{"formula": "gaseous SnCl2(OMe)", "case": "name: dichloro(methoxo)tin", "xc": "G0W0@ωB97X-D3(BJ)//ωB97X-D3(BJ)", "remark": "not checked against measurements", "electron binding energy of occupied level 19, numbered downward from the highest with degenerate levels taken together [eV]": 24.8, "electron binding energy of occupied level 20, numbered downward from the highest with degenerate levels taken together [eV]": 25.2, "electron binding energy of occupied level 21, numbered downward from the highest with degenerate levels taken together [eV]": 30.7}
{"formula": "gaseous GeCl3(Me-amd)", "case": "name: trichloro(N,N'-dimethylacetamidinato)germane", "xc": "G0W0@ωB97X-D3(BJ)//ωB97X-D3(BJ)", "electron binding energy of occupied level 19, numbered downward from the highest with degenerate levels taken together [eV]": 19.0}
{"formula": "gaseous SiF2(OtBu)", "case": "name: (tert-butoxo)difluorosilicon", "xc": "G0W0@ωB97X-D3(BJ)//ωB97X-D3(BJ)", "remark": "not checked against measurements", "electron binding energy of occupied level 19, numbered downward from the highest with degenerate levels taken together [eV]": 17.1, "electron binding energy of occupied level 20, numbered downward from the highest with degenerate levels taken together [eV]": 17.5, "electron binding energy of occupied level 21, numbered downward from the highest with degenerate levels taken together [eV]": 18.7, "electron binding energy of occupied level 22, numbered downward from the highest with degenerate levels taken together [eV]": 20.1, "electron binding energy of occupied level 23, numbered downward from the highest with degenerate levels taken together [eV]": 23.0, "electron binding energy of occupied level 24, numbered downward from the highest with degenerate levels taken together [eV]": 25.7}
{"formula": "gaseous CuCl(NH2)", "case": "name: amidochlorocopper", "xc": "G0W0@ωB97X-D3(BJ)//ωB97X-D3(BJ)", "remark": "not checked against measurements", "electron binding energy of occupied level 19, numbered downward from the highest with degenerate levels taken together [eV]": 28.1}